- H loss from adsorbed CH₃OH to give CH₃O* and H* on Ru(101̄5) after preadsorption of 1.8 C5H5 per nm², 1.69 nm² cell: r²SCAN+rVV10//rev-vdW-DF2 (remark: the same calculation in rev-vdW-DF2 missed its lab check on clean surfaces' barriers; any barrier to entering the layer is left out) transition-state energy relative to the gas-phase reactant -0.33 eV
- chd(ads) → cyclo[CH₂CHCHCHCHCH](ads) + H(ads) on F-precovered Mo(110) (10.7 F per nm²), 1.12 nm² cell, chd: 1,3-cyclohexadiene: r²SCAN+rVV10//rev-vdW-DF2 (remark: the same calculation in rev-vdW-DF2 missed its lab check on clean surfaces' barriers; the layer has a lower arrangement that the search missed; the layer rearranges into a higher form than its reference, and a lower one may exist; any barrier to entering the layer is left out) transition-state energy relative to the gas-phase reactant -2.32 eV
- reaction Ir(EtCp)(cod)* → Ir(cyclo[CCH2CH2CHCHCH2CH2CH])(EtCp)* + H* on Ir(211) precovered with 7.7 NH per nm², 1.82 nm² cell, cod: 1,5-cyclooctadiene: r²SCAN+rVV10//rev-vdW-DF2 (remark: the same calculation in rev-vdW-DF2 missed its lab check on clean surfaces' barriers; any barrier to entering the layer is left out) transition-state energy relative to the gas-phase reactant -0.48 eV
- reaction RhCp(CO)2* → RhCp(CO)* + CO* on Rh(211) precovered with 7.9 NH per nm², 1.78 nm² cell: rev-vdW-DF2 (remark: this method missed its lab check on clean surfaces' barriers; the barrier may be too high, as the path starts above the reactants' lowest state) transition-state energy relative to the gas-phase reactant -1.96 eV, ΔE_a,app (covered − clean), with gas-phase reference states 2.66 eV